Relaxed structures from a DFT study of monolayer HfSe2 on a polar monolayer of α-In2Se3-type In2Te3; 2×2 on √3×√3 cells, rotated by 30°, the polar layer strained to fit

They can include metastable forms, forms that only their symmetry keeps from distorting, and reference structures, such as a clean host or a free molecule. Many lattices were held, and may come from another functional.

A free-standing sheet (2 In and 3 Te atoms), relaxed in rev-vdW-DF2:
5
Lattice="3.734 -2.1558 0 3.734 2.1558 0 0 0 22" pbc="T T F"
Te 0 0 7.271
In 2.489 0 8.673
Te 2.489 0 11.42
In 4.979 0 13.229
Te 0 0 14.729

A free-standing sheet (4 Hf, 6 In, 8 Se and 9 Te atoms), loosely relaxed in rev-vdW-DF2:
27
Lattice="6.4675 -3.734 0 6.4675 3.734 0 0 0 28" pbc="T T F"
Te 8.622 -2.488 6.949
Te 6.469 1.245 6.949
Te 10.779 1.243 6.949
In 4.312 0 8.35
In 0 0 8.353
In 8.623 0 8.353
Te 0 0 11.103
Te 4.312 0 11.096
Te 8.623 0 11.105
In 6.471 -1.246 12.91
In 10.779 -1.242 12.91
In 8.621 2.487 12.91
Te 4.314 -2.48 14.416
Te 2.163 1.238 14.416
Te 6.458 1.242 14.416
Se 4.312 0 17.842
Se 7.538 -1.864 17.862
Se 10.78 -0.008 17.862
Se 7.552 1.872 17.862
Hf 3.239 -1.867 19.441
Hf 0 0 19.443
Hf 6.465 0.005 19.441
Hf 3.231 1.862 19.441
Se 5.39 -1.864 21.024
Se 2.158 -0.001 21.024
Se 8.623 0 21.018
Se 5.387 1.866 21.024

A free-standing sheet (4 Hf, 6 In, 8 Se and 9 Te atoms), loosely relaxed in rev-vdW-DF2:
27
Lattice="6.4675 -3.734 0 6.4675 3.734 0 0 0 28" pbc="T T F"
Te 0 0 6.943
Te 8.623 0 6.942
Te 4.312 0 6.959
In 6.474 -1.248 8.351
In 10.779 -1.238 8.351
In 8.618 2.485 8.351
Te 2.164 -1.239 11.1
Te 6.459 -1.24 11.1
Te 4.312 2.48 11.1
In 8.604 -2.477 12.909
In 10.778 1.222 12.909
In 6.488 1.255 12.909
Te 0 0 14.433
Te 4.312 0 14.372
Te 8.623 0 14.439
Se 7.547 -1.864 17.822
Se 10.776 0 17.822
Se 7.547 1.865 17.822
Se 4.312 0 17.862
Hf 9.699 -1.863 19.419
Hf 0 0 19.412
Hf 6.472 0 19.419
Hf 9.699 1.863 19.419
Se 5.392 -1.872 20.995
Se 2.151 0 20.995
Se 8.623 0 21.008
Se 5.392 1.872 20.995

A free-standing sheet (4 Hf, 6 In, 8 Se and 9 Te atoms), relaxed in r2SCAN+rVV10:
27
Lattice="6.4924 -3.7484 0 6.4924 3.7484 0 0 0 28" pbc="T T F"
Te 2.166 -1.248 6.985
Te 6.49 -1.249 6.985
Te 4.329 2.497 6.985
In 8.654 -2.497 8.346
In 10.82 1.247 8.346
In 6.495 1.25 8.346
Te 8.645 -2.49 11.067
Te 10.819 1.235 11.067
Te 6.506 1.256 11.067
In 4.328 0 12.812
In 0 0 12.89
In 8.656 0 12.899
Te 2.187 -1.233 14.334
Te 6.467 -1.238 14.334
Te 4.331 2.471 14.334
Se 7.581 -1.879 17.885
Se 4.328 0 17.869
Se 10.822 0.008 17.885
Se 7.567 1.871 17.885
Hf 3.244 -1.871 19.44
Hf 0 0 19.442
Hf 6.49 -0.004 19.44
Hf 3.251 1.875 19.44
Se 5.409 -1.873 21
Se 2.166 0.001 21
Se 8.656 0 20.995
Se 5.41 1.872 21

A free-standing sheet (4 Hf, 6 In, 8 Se and 9 Te atoms), loosely relaxed in rev-vdW-DF2:
27
Lattice="6.4675 -3.734 0 6.4675 3.734 0 0 0 28" pbc="T T F"
Te 2.157 -1.243 6.927
Te 6.465 -1.244 6.927
Te 4.312 2.487 6.927
In 0 0 8.432
In 4.312 0 8.436
In 8.623 0 8.431
Te 8.621 -2.487 10.241
Te 6.471 1.246 10.241
Te 10.779 1.241 10.241
In 8.62 -2.486 12.996
In 6.472 1.246 12.996
In 10.779 1.24 12.996
Te 2.163 -1.239 14.396
Te 6.459 -1.241 14.396
Te 4.313 2.48 14.396
Se 7.553 -1.873 17.883
Se 4.312 0 17.861
Se 10.781 0.01 17.883
Se 7.536 1.863 17.883
Hf 3.23 -1.863 19.464
Hf 0 0 19.468
Hf 6.465 -0.005 19.464
Hf 3.239 1.868 19.464
Se 5.387 -1.866 21.047
Se 2.158 0.002 21.047
Se 8.623 0 21.042
Se 5.39 1.864 21.047

A free-standing sheet (4 Hf, 6 In, 8 Se and 9 Te atoms), loosely relaxed in rev-vdW-DF2:
27
Lattice="6.4675 -3.734 0 6.4675 3.734 0 0 0 28" pbc="T T F"
Te 4.312 -2.49 6.931
Te 2.156 1.245 6.931
Te 6.468 1.245 6.931
In 6.47 -1.246 8.437
In 10.779 -1.242 8.437
In 8.621 2.488 8.437
Te 4.312 0 10.226
Te 0 0 10.253
Te 8.623 0 10.257
In 0 0 13.011
In 4.312 0 12.974
In 8.623 0 13.015
Te 4.314 -2.468 14.4
Te 2.173 1.232 14.4
Te 6.448 1.236 14.4
Se 7.536 -1.863 17.877
Se 4.312 0 17.857
Se 10.78 -0.011 17.877
Se 7.554 1.873 17.877
Hf 3.239 -1.868 19.459
Hf 0 0 19.462
Hf 6.465 0.005 19.459
Hf 3.23 1.862 19.459
Se 5.39 -1.864 21.041
Se 2.158 -0.002 21.041
Se 8.623 0 21.037
Se 5.387 1.866 21.041

A free-standing sheet (4 Hf, 6 In, 8 Se and 9 Te atoms), relaxed in r2SCAN+rVV10:
27
Lattice="6.4924 -3.7484 0 6.4924 3.7484 0 0 0 28" pbc="T T F"
Te 0 0 6.953
Te 4.328 0 6.972
Te 8.656 0 6.952
In 8.649 -2.495 8.426
In 10.82 1.241 8.426
In 6.5 1.253 8.426
Te 6.498 -1.252 10.225
Te 10.82 -1.244 10.225
Te 8.652 2.495 10.225
In 6.514 -1.261 12.949
In 10.82 -1.225 12.949
In 8.636 2.486 12.949
Te 0 0 14.329
Te 4.328 0 14.256
Te 8.656 0 14.335
Se 7.576 -1.871 17.877
Se 4.328 0 17.912
Se 10.817 0 17.877
Se 7.576 1.872 17.877
Hf 9.737 -1.872 19.449
Hf 0 0 19.44
Hf 6.495 0 19.449
Hf 9.737 1.872 19.449
Se 5.413 -1.879 21.003
Se 2.159 0 21.003
Se 8.656 0 21.011
Se 5.413 1.879 21.003

A free-standing sheet (4 Hf, 6 In, 8 Se and 9 Te atoms), relaxed in rev-vdW-DF2:
27
Lattice="6.4675 -3.734 0 6.4675 3.734 0 0 0 28" pbc="T T F"
Te 2.158 -1.242 6.967
Te 6.464 -1.244 6.967
Te 4.312 2.486 6.967
In 8.62 -2.486 8.37
In 6.472 1.246 8.37
In 10.778 1.241 8.37
Te 8.597 -2.47 11.119
Te 10.775 1.212 11.119
Te 6.498 1.258 11.119
In 4.312 0 12.822
In 0 0 12.97
In 8.623 0 12.992
Te 2.197 -1.213 14.432
Te 6.42 -1.225 14.432
Te 4.319 2.438 14.432
Se 7.553 -1.872 17.839
Se 4.312 0 17.821
Se 10.78 0.009 17.839
Se 7.537 1.863 17.839
Hf 3.229 -1.861 19.42
Hf 0 0 19.417
Hf 6.465 -0.008 19.42
Hf 3.242 1.868 19.42
Se 5.388 -1.866 21.002
Se 2.158 0 21.002
Se 8.623 0 20.997
Se 5.389 1.865 21.002

A free-standing sheet (4 Hf, 6 In, 8 Se and 9 Te atoms), relaxed in rev-vdW-DF2:
27
Lattice="6.4675 -3.734 0 6.4675 3.734 0 0 0 28" pbc="T T F"
Te 0 0 6.921
Te 4.312 0 6.945
Te 8.623 0 6.92
In 8.615 -2.484 8.434
In 6.477 1.25 8.434
In 10.779 1.234 8.434
Te 6.473 -1.247 10.242
Te 10.779 -1.239 10.242
Te 8.619 2.486 10.242
In 6.495 -1.259 12.997
In 10.778 -1.214 12.997
In 8.597 2.473 12.997
Te 4.312 0 14.333
Te 0 0 14.425
Te 8.623 0 14.431
Se 7.547 -1.865 17.84
Se 10.777 0 17.84
Se 7.547 1.865 17.84
Se 4.312 0 17.882
Hf 9.7 -1.864 19.439
Hf 0 0 19.434
Hf 6.471 0 19.439
Hf 9.699 1.864 19.439
Se 5.392 -1.872 21.016
Se 2.151 0 21.016
Se 8.623 0 21.025
Se 5.392 1.872 21.016

A free-standing sheet (2 In and 3 Te atoms), relaxed in optB86b-vdW:
5
Lattice="3.7285 -2.1526 0 3.7285 2.1526 0 0 0 22" pbc="T T F"
Te 0 0 7.273
In 2.486 0 8.677
Te 2.486 0 11.42
In 4.971 0 13.227
Te 0 0 14.727

A free-standing sheet (4 Hf, 6 In, 8 Se and 9 Te atoms), relaxed in optB86b-vdW:
27
Lattice="6.4579 -3.7285 0 6.4579 3.7285 0 0 0 28" pbc="T T F"
Te 2.155 -1.241 6.967
Te 6.455 -1.242 6.967
Te 4.306 2.482 6.967
In 8.608 -2.483 8.371
In 6.462 1.244 8.371
In 10.762 1.239 8.371
Te 8.584 -2.466 11.117
Te 10.76 1.21 11.117
Te 6.488 1.256 11.117
In 4.305 0 12.818
In 0 0 12.965
In 8.611 0 12.986
Te 2.193 -1.212 14.427
Te 6.411 -1.223 14.427
Te 4.312 2.435 14.427
Se 7.542 -1.87 17.834
Se 4.305 0 17.817
Se 10.764 0.009 17.834
Se 7.526 1.86 17.834
Hf 3.224 -1.858 19.417
Hf 0 0 19.415
Hf 6.455 -0.008 19.417
Hf 3.237 1.866 19.417
Se 5.38 -1.863 21.002
Se 2.154 0.001 21.002
Se 8.611 0 20.996
Se 5.381 1.862 21.002

A free-standing sheet (4 Hf, 6 In, 8 Se and 9 Te atoms), relaxed in optB86b-vdW:
27
Lattice="6.4579 -3.7285 0 6.4579 3.7285 0 0 0 28" pbc="T T F"
Te 0 0 6.923
Te 4.305 0 6.947
Te 8.611 0 6.922
In 8.602 -2.48 8.436
In 6.467 1.248 8.436
In 10.763 1.233 8.436
Te 6.463 -1.245 10.242
Te 10.763 -1.237 10.242
Te 8.606 2.482 10.242
In 6.485 -1.257 12.993
In 10.762 -1.212 12.993
In 8.585 2.469 12.993
Te 4.305 0 14.33
Te 0 0 14.421
Te 8.611 0 14.427
Se 7.536 -1.862 17.833
Se 10.76 0 17.833
Se 7.536 1.862 17.833
Se 4.305 0 17.875
Hf 9.685 -1.861 19.435
Hf 0 0 19.429
Hf 6.462 0 19.435
Hf 9.685 1.861 19.435
Se 5.384 -1.869 21.014
Se 2.147 0 21.014
Se 8.611 0 21.022
Se 5.384 1.869 21.014
